Computed values

Crystal  Space group  Method  States at the Fermi level [per eV per atom]
CoNi12Rh3  P4/mmm  r²SCAN  1.04